Computed values

1. Sc3Mg2Ir (Cmmm, no. 65): r²SCAN number of electrons in occupied 3d states per Sc atom 2.0, mean energy of the filled scandium 3d states measured from the Fermi level -1.81 eV, number of electrons in occupied 5d states per Ir atom 8.1, mean energy of the filled iridium 5d states measured from the Fermi level -3.09 eV
2. Mg2Zn2Al3 (C2/m, no. 12): r²SCAN ε″ (interband, 0.5 eV) 104, ε″ (interband, 0.75 eV) 82, ε″ (interband, 1 eV) 52, ε″ (interband, 1.25 eV) 41, ε″ (interband, 1.5 eV) 34, ε″ (interband, 2 eV) 32
3. Zr3Ga4 (Cmcm, no. 63): r²SCAN number of electrons in occupied 4d states per Zr atom 3.0, mean energy of the filled zirconium 4d states measured from the Fermi level -1.58 eV, number of electrons in occupied 4s states per Ga atom 1.0, mean energy of the filled gallium 4s states measured from the Fermi level -6.92 eV, number of electrons in occupied 4p states per Ga atom 2.3, mean energy of the filled gallium 4p states measured from the Fermi level -2.93 eV
4. Zr2Ni2Bi (P4/mbm, no. 127): r²SCAN ε″ (interband, 3 eV) 17, ε″ (interband, 5 eV) 9.3